DFT results

Calculations on Zr6Rh5Au in Immm with DFT (r2SCAN) yield a width of hyperbolic range of 0.00 eV and a mean interband ε2 from 800 to 2500 nm of 41.
With DFT (r2SCAN), we obtain for MgPt2Al5 in Immm a colour CIELAB (L*) of 82, a colour CIELAB (a*) of 2, a colour CIELAB (b*) of 4 and a colour CIELAB (C*) of 4.
Calculations on BeInF3 in Pnma with r2SCAN shifted to the HSE06 gap yield an onset of direct absorption at 1 per μm of 3.36 eV, a theoretical onset above band gap of 0.30 eV, an onset of direct absorption at 10 per μm of 3.48 eV, a direct absorption at 589 nm of 0.00 per μm and an efficiency of an ideal solar cell 0.5 μm thick by direct absorption of 1.8 %.
With r2SCAN+U, we obtain for Ra2CoF6 in I4/mmm an electrons per atom (filled shells, Co 3d) of 7.2, a band centre from the valence band top (filled shells, Co 3d) of -2.21 eV, an electrons per atom (filled shells, F 2p) of 5.8 and a band centre from the valence band top (filled shells, F 2p) of -3.19 eV.
With DFT (r2SCAN), we obtain for CaLaGe2 in Amm2 a resistivity times mean free path along worst axis of 36.0 ×10⁻¹⁶ Ω m².
With DFT (r2SCAN), we obtain for Ti8Ir2Ga in C2/m an energy of formation of -0.52 eV per atom.
With r2SCAN+U, we obtain for Na2Cu(CO3)(SO4) in P21/m a magnetisation of 0.076 T.
Calculations on MnSbSe4 in C2/m with r2SCAN+rVV10 (remark: metallic, and in good metals electrons carry most of the heat) yield a bulk over shear modulus of 1.84, a longitudinal sound speed of 3.30 km/s, a transverse sound speed of 1.85 km/s, a mean sound speed of 2.06 km/s, a Debye temperature of 213 K and a minimum lattice thermal conductivity of 0.47 W/(m K).
With r2SCAN+U shifted to the HSE06 gap, we obtain for Mg14ZnVO16 in P4/mmm a refractive index at long wavelengths of 1.75, an electronic permittivity of 3.06, a refractive index at 589 nm of 1.77, a birefringence at long wavelengths of 0.012, a birefringence at 589 nm of 0.015 and a Abbe number of 54.
Calculations on Sr2UNpO6 in P21/c with r2SCAN+U shifted to the HSE06 gap yield a theoretical onset above band gap of 0.22 eV, an onset of direct absorption at 10 per μm of 2.85 eV, a direct absorption at 589 nm of 0.00 per μm and an efficiency of an ideal solar cell 0.5 μm thick by direct absorption of 13.4 %.
With DFT (r2SCAN), we obtain for Rh2AuBe3 in P4/mmm an electrons per atom (filled shells, Rh 4d) of 8.3, a band centre from the Fermi level (filled shells, Rh 4d) of -2.83 eV, an electrons per atom (filled shells, Au 5d) of 9.5 and a band centre from the Fermi level (filled shells, Au 5d) of -5.45 eV.
With hybrid DFT (HSE06), we obtain for Rb3Sc(BO3)2 in P-3m1 a theoretical band gap of 4.27 eV.